[CCSD(T)//ωB97X-D3(BJ)] dissociative ionization of gaseous SnCl2I into SnCl2 + I⁺ + 2 e⁻ by electron impact (remark: not checked against measurements): thermochemical threshold energy at 0 K = 10.94 eV
[B2GP-PLYP-D3(BJ)//ωB97X-D3(BJ)] the gas-phase dissociative ionization e⁻ + GeF4(thf) → GeF3(thf) + F⁺ + 2 e⁻, thf: tetrahydrofuran (remark: not checked against measurements): thermochemical threshold energy at 0 K = 22.68 eV